N on O's site in SnB4O7 [Pmn21] was studied in the study of a defect (r2SCAN, against HSE06's band edges, with one trapped carrier's self-interaction removed), where its mid-gap defect formation energy in the most favourable chemical-potential limit equals 0.53 eV. Within HSE06 hybrid DFT, Zn10PdO12 (zinc palladium oxide) [No. 12] is found to have a theoretical E_gap of 2.97 eV. rhombohedral LaAlO3 (slab: large) was studied in RPBE, where its adsorption energy of OH calculated with the RPBE functional equals 0.94 eV. Within r2SCAN meta-GGA, TiCuGe [Pnma] is found to have a theoretical density of 7.09 g/cm^3, an energy above the convex hull of competing phases of 22 meV atom⁻¹, a cohesion energy of 4.61 eV atom⁻¹ and a DOS at the Fermi level of 0.59 per eV per atom. Ta3Ni4Si4 (tantalum nickel silicide) [No. 71] was studied in r2SCAN meta-GGA, where its cell volume per atom equals 13.0 Å³/atom. the intermetallic CoIn3 (111) surface [No. 136] (slab: large) was studied in RPBE (remark: relaxed again to a volume 9% larger than its try's), where its Ead of H using RPBE equals -0.36 eV, its adsorption energy of CH3 calculated with the RPBE functional equals 0.64 eV and its ΔE_H* − ΔE_CH3* from RPBE equals -1.00 eV. Ba3Nb8HO13 [No. 65] (compare: mixture) was studied in GGA-PBEsol, where its PBEsol equilibrium volume equals 13.09 Å³/atom and its E_f (PBEsol) equals -2.476 eV atom⁻¹. β-TaON [No. 14] was studied in HSE06 hybrid DFT, where its theoretical E_gap equals 3.14 eV. Experimentally, it has a band gap of 2.5 eV (approximate value).